{"compound": "Fe6GaTl", "space_group": "P4/mmm, no. 123", "system": "under biaxial strain of -1.5% in the (001) plane", "method": "r2SCAN meta-GGA", "magnetic moment per atom [μB per atom]": 1.89}
{"compound": "K2LaYO4", "space_group": "P2/m", "method": "DFT-LDA", "remark": "doubtful", "effective mass of electrons [mₑ]": 0.74}
{"compound": "K2Sc2O2TeS", "space_group": "Pmm2, no. 25", "method": "r2SCAN meta-GGA", "ρ_calc [g/cc]": 2.890, "mean nearest-neighbour (NN) spacing [Å]": 2.340, "a [Å]": 3.634, "unit cell dimension b [Å]": 4.706, "lattice parameter c [Å]": 12.09, "average Sc-site bond length (2 nearest neighbors) [Å]": 2.015}
{"compound": "Ru3Ni2Al5", "space_group": "P2/m, no. 10", "method": "r2SCAN meta-GGA", "reflectivity at 589 nm [%]": 51.37, "n at 589 nm": 2.755, "imaginary refractive index (589 nm)": 2.926, "n at 193 nm": 2.522, "imaginary refractive index (193 nm)": 1.754}
{"compound": "Mg3Pb4S3Se4", "space_group": "R3m, no. 160", "method": "DFT (PBEsol)", "volume [A^3/atom]": 23.6}
{"compound": "Hf3Al", "space_group": "Pm-3n", "method": "PET-MAD-S 1.6 (machine-learned potential)", "remark": "without LO-TO splitting", "maximum zone-center phonon frequency (no LO-TO splitting) [cm^-1]": 232}
{"compound": "LiYI4", "space_group": "C2/m", "method": "r2SCAN+D3(BJ)", "volume [A^3/atom]": 37.5}
{"compound": "YbFeIn5", "space_group": "P4/mmm", "method": "r2SCAN meta-GGA", "remark": "not the ground state; doubtful", "enthalpy of formation [eV atom⁻¹]": -0.24}